With PBEsol+DMFT, we obtain for CoMgGe [P4/nmm, tetragonal] a max. long-lived d moment (PM state) of 0.153 μ_B, a max. d-shell μ_inst of 1.368 μ_B and a m*/m_band of 1.283.
With SCAN+rVV10, we obtain for SrMnSO6 [P312] a formation energy from the elements of -2.09 eV atom⁻¹.
Calculations on Pd4Ag5 [C2/m, monoclinic] with r²SCAN yield a distance from silver to the closest atom in its first coordination shell of 2.801 Å and a longest Ag–neighbour distance in the first coordination sphere of 2.866 Å.
With PBEsol, we obtain for Hg2GeSiP4 [I-4, tetragonal] an average electron effective mass of 0.06 mₑ.
With LDA, we obtain for C40 VSi2 a density of states within about 0.2 eV of the Fermi energy of 0.586 states/eV per atom.
With SevenNet-0 (machine-learned potential), we obtain for ZrTa2C3 [I4/mmm, tetragonal] (+2.4% uniaxial strain along [100], other dimensions held) an E(ε) − E(0) of 9.742 meV per atom and a uniaxial stress (+ tensile, − compressive) of 10.79 GPa.
Calculations on TiCo4Cu3 [I4/mmm, tetragonal] (at 9 GPa) with PBEsol+DMFT yield a max. long-lived d moment (PM state) of 0.755 μ_B, a max. d-shell μ_inst of 1.627 μ_B and a m*/m_band of 2.294.
Calculations on trigonal BaSi2 [P-3m1] (-2% uniaxial strain along [1-100]) with LDA yield a density of states within about 0.2 eV of the Fermi energy of 0.351 states/eV per atom, a mean carrier speed at the Fermi energy of 6.055 10⁵ m/s, an E(ε) − E(0) of 2.795 meV per atom and a uniaxial stress (+ tensile, − compressive) of -1.869 GPa.
Calculations on Tl2MnSiTe4 [I-42m, tetragonal] with HSE06 yield a shear modulus (VRH average) of 10.61 GPa, an aggregate Young's modulus Y (VRH) of 27.36 GPa, a largest local spin magnetic moment μ_spin of 4.628 μ_B, an isotropic Poisson ratio (VRH) of 0.289, a longitudinal sound speed in the polycrystalline material of 2.349 km/s and a polycrystalline transverse sound velocity of 1.280 km/s.
Calculations on MgLaCu2Sb2 [P-3m1, trigonal] with MS0 yield a formation energy from the elements of -0.55 eV atom⁻¹.
Calculations on Zr2Nb2Cr6CoNi [P2/m, monoclinic] with HSE06 yield a density of states within about 0.4 eV of the Fermi energy of 0.787 states/eV per atom.
Calculations on Al6BAs7 [R3m, rhombohedral] with PBEsol yield a direction-averaged hole mass m_h (harmonic mean) of 0.177 mₑ.
With M06-SX, we obtain for Mn2CoSi [F-43m, cubic] (on the lattice of Mn2CoZn) (remark: doubtful: the cells may be in different spin or electronic states, so their differences needn't come from the stated change) a largest local spin magnetic moment μ_spin of 4.042 μ_B.
With r2SCAN+SOC, we obtain for Cs2NaZnF6 [Fm-3m] (+1% biaxial strain in the (111) plane) an average volume per atom of 16.7 Å3/atom.
With r²SCAN, we obtain for Zr2AuAg [Pmma, orthorhombic] a density of states within about 0.2 eV of the Fermi energy of 0.529 states/eV per atom.
Calculations on Al3Ga3S6TeSe2 [Cm, monoclinic] (+1% biaxial strain in the (001) plane) with r²SCAN yield a calculated bandgap of 1.07 eV.
Calculations on TiMoAl6 [C2/m, monoclinic] with PET-OMat-S (machine-learned potential) yield a shear modulus (VRH average) of 88.72 GPa, an aggregate Young's modulus Y (VRH) of 213.8 GPa, an isotropic Poisson ratio (VRH) of 0.205, a longitudinal sound speed in the polycrystalline material of 7.621 km/s, a polycrystalline transverse sound velocity of 4.643 km/s and a Θ_D (elastic) of 613.5 K.
With r²SCAN, we obtain for hexagonal K3Bi [P6_3/mmc, hexagonal] a calculated bandgap of 0.45 eV.
With r²SCAN, we obtain for Ti4CoNi3Ge4 [I-42m, tetragonal] an average volume per atom of 13.9 Å3/atom.
Calculations on Fe5BGe2 [I4/mcm, tetragonal] (+2% biaxial strain in the (100) plane) with PET-OMat-S (machine-learned potential) yield an E(ε) − E(0) of 5.907 meV per atom and a ⟨σ_∥⟩ (tension positive) of 4.119 GPa.
With r²SCAN, we obtain for Al7Sb5As2 [R3m, rhombohedral] (-1% biaxial strain in the (0001) plane) an ε_⊥ (normal to the (0001) plane) of 0.516 %.
Calculations on ZnNiO2 [R3m, rhombohedral] (spins up-up-down-down) with rev-vdW-DF2+U yield a largest local spin magnetic moment μ_spin of 1.572 μ_B and a relative energy E_rel (ferromagnetic start = 0) of 72.24 meV per Ni atom.
Calculations on Ba7Sb3N2 [I4/mmm] (at 4.5 GPa) with r²SCAN yield a density of states within about 0.4 eV of the Fermi energy of 0.468 states/eV per atom.
With HSE06+D3(BJ), we obtain for C3H20N4Se10 [Fmm2] a formation energy from the elements of -0.06 eV atom⁻¹.
With HSE06, we obtain for CdZrO3 [R-3, rhombohedral] (on the lattice of NiZrO3) a calculated minimum direct energy gap of 5.703 eV.
With HSE06+D3(BJ), we obtain for C4H4TlI3N2 [P-1, triclinic] (at 4 GPa) (remark: doubtful) an average electron effective mass of 0.76 mₑ.
Calculations on Ga4AsTe3 [Cmmm, orthorhombic] with HSE06 yield a calculated bandgap of 0.00 eV.
Calculations on OsCuO3 [R-3, rhombohedral] with optPBE-vdW (remark: doubtful: it relaxed to a cell whose proportions differ from the given one's by over 8%) yield an average volume per atom of 11.2 Å3/atom.
Calculations on KAlO2 [Pbca, orthorhombic] (+1.6% biaxial strain in the (001) plane) with HSE06 (remark: doubtful) yield a direction-averaged hole mass m_h (harmonic mean) of 3.968 mₑ.
Calculations on Bi-IV (-1% uniaxial strain along [010]) with HSE06 yield a density of states within about 0.2 eV of the Fermi energy of 0.472 states/eV per atom, an E(ε) − E(0) of 0.460 meV per atom and a uniaxial stress (+ tensile, − compressive) of -0.397 GPa.
Calculations on ScRhH6 [R-3m, rhombohedral] with PET-OMat-S (machine-learned potential) yield a formation energy from the elements of -0.25 eV atom⁻¹.
With PET-MAD-S 1.6 (machine-learned potential), we obtain for InMoN2 [Pmm2, orthorhombic] (remark: doubtful: it relaxed to a cell whose proportions differ from the given one's by over 8%) a lowest q = 0 optical phonon frequency ν_opt (minus sign if imaginary) of -55.98 cm-1.